## Ni$_6$InSn (P$\bar{6}$m2, No. 187), neutral carbon interstitial defect, supercell of 24 atoms
DFT-PBEsol results
density of states within about 0.4 eV of the Fermi energy: 0.717 states/eV per atom

## Mg$_6$Te$_5$Se (C2/m, No. 12)
vdW-DF-cx results
calculated band gap: 0.63 eV

## RbKCaH$_4$ (I4mm, No. 107), (100) slab, 4.4 Å thick
HSE12s results
remark: doubtful: it includes the strain energy of another functional's geometry
surface energy: 0.26 J/m2

## W$_6$Mo (Fmmm, No. 69), (010) slab, 8.9 Å thick
AM05 results
WF: 4.43 eV

## InBi (Cmce), neutral In interstitial, 32-atom cell
DFT-PBEsol results
density of states within about 0.4 eV of the Fermi energy: 0.516 states/eV per atom

## PbClI (P4/nmm, No. 129), (100) slab, 11.8 Å thick
DFT-HSE06 results
calculated direct gap E$_g$,dir: 3.333 eV

## Sc$_2$SnN (P6$_3$/mmc, No. 194), neutral tin self-interstitial, supercell of 32 atoms
DFT-HSE06 results
density of states within about 0.4 eV of the Fermi energy: 0.326 states/eV per atom

## Ba3ZnN2O (P4/mmm)
DFT-HSE06 results
volume per atom: 22.1 Å³ per atom

## Ga3Bi (P63/mmc)
DFT-PBEsol results
remark: doubtful
density of states within about 0.2 eV of the Fermi energy: 0.362 states/eV per atom

## Cu$_4$Si$_2$SeS$_5$ (Cm, No. 8)
MS2 results
remark: doubtful: it includes the strain energy of another functional's geometry
alloy formation enthalpy from the Cmc21 parent compounds Cu$_2$SiS$_3$ and Cu$_2$SiSe$_3$: 2.572 meV/atom

## HfZr$_2$Co$_3$ (P$\bar{3}$m1, No. 164), (10$\bar{1}$0) slab, 7.7 Å thick
DFT-PBEsol results
WF: 3.80 eV

## La$_3$Rh$_2$AgIn$_3$ (P$\bar{6}$2m, No. 189)
DFT-PBEsol results
lowest Γ-point phonon frequency excluding acoustic modes (imaginary reported as negative): 59.27 1/cm

## cubic Gd$_2$O$_3$, hydrogen on the oxygen site, substitution level 1/24
DFT-PBEsol results
lattice parameter along the a axis: 10.73 Å
mean dopant–neighbour distance over the 4 closest atoms: 2.392 Å
per-atom volume change ΔV/V$_0$: 0.318 %

## ordered HgS$_{0.5}$Se$_{0.5}$ (I$\bar{4}$2d, No. 122), (110) slab, 12.7 Å thick
DFT-HSE06 results
calculated band gap: 1.06 eV

## orthorhombic BeSiN$_2$ (Pna2$_1$, No. 33), ruthenium on the silicon site, substitution level 1/16
HISS results
calculated largest energy gap near the Fermi level: 3.719 eV
calculated energy of the lowest unoccupied state relative to the highest occupied state: 3.719 eV

## Co$_7$Pt$_3$ (C2/m, No. 12)
DFT-PBEsol results
volume per atom: 12.0 Å³ per atom